First-principles data

[DFT-PBEsol] Co4Ga3Ge (space group R3): formation energy per atom = -0.28 eV/atom
[MACE-MPA-0 (machine-learned potential)] InScPt2Ga2 (space group P-3m1), at 2.5 GPa: volume = 17.2 Å³ per atom
[DFT-PBEsol] Ta4C3P (space group R-3m): formation energy per atom = -0.66 eV/atom
[GW (G₀W₀@r2SCAN)] Mo3Se4Te2 (space group P3m1), under 2 GPa: calculated minimum vertical band gap = 1.255 eV